Calculated properties

Formula, Symmetry, System, Theory, Remark, Result
Ni₅VP, No. 123, -, PBEsol, -, mean atomic volume 11.2 A^3/atom
Ga₂In₃P₂As₃(010) surface, No. 8, t_film = 4.1 Å, LDA, -, computed bandgap energy 1.70 eV
RhCo2, P4/nmm, "(001) surface, 10.4 Å film", PBEsol, -, workfunction 5.12 eV
NbTiHfSi₆, No. 8, "neutral silicon vacancy defect (next to 1 Nb, 5 Si and 4 Ti), vs. pure elements, 36 atoms/cell", r2SCAN, -, defect formation energy 1.99 eV
Sc₅CSe₄, No. 87, "neutral carbon interstitial, supercell of 30 atoms", HSE12s, -, N(E) within ~0.4 eV of EF 0.340 states/eV per atom
TiOCl, Pmmn, "sheet, 1 layer", r²SCAN+D3(BJ), -, workfunction 5.14 eV
Ni₂CoMoSi₅(100) surface, No. 119, t_film = 3.8 Å, HSE06, -, N(E) within ~0.2 eV of EF 0.533 states/eV per atom
Sn₂Ga₃PtY₃, No. 189, -, HSE06, -, computed bandgap energy 0.00 eV
Pd₃Te₂, -, "(010)-oriented film, ~11 Å thick", HSE03, -, computed bandgap energy 0.00 eV
RhLiRb₂H₆(112̄0) surface, No. 164, t_film = 11.8 Å, HISS, -, computed bandgap energy 4.21 eV
NaMgSb, P4/nmm, "(101) surface, 11.8 Å film", r²SCAN+D4, -, E_vac − E_VBM 4.86 eV
TaNb4Se2S2, C2/m, -, r2SCAN, -, ΔHf -0.90 eV atom⁻¹
TiBa₂S₃Se, No. 71, "chlorine substitutional on selenium, sublattice concentration 1/5", r2SCAN, -, cell parameter a 4.768 Å; lattice parameter b 4.954 Å; cell length c 15.73 Å; mean dopant–neighbour distance over the 2 closest atoms 2.578 Å; ΔV_atom/V_atom -0.422 %
ZnCo₂Ge, No. 123, "nickel substitutional on cobalt, sublattice concentration 1/16", r2SCAN, -, cell parameter a 2.849 Å; cell length c 5.746 Å; mean dopant–neighbour distance over the 14 closest atoms 2.642 Å; ΔV_atom/V_atom 1.539 %
UMgBa₂O₆, No. 225, "neutral magnesium on the uranium site, vs. pure elements, 40 atoms/cell", r2SCAN, doubtful: it includes the strain energy of another functional's geometry, defect formation energy 13.15 eV
ThOHCl, No. 166, "isolated sheet, 2L", r²SCAN+D3(BJ), -, cleaving energy 0.24 J m-2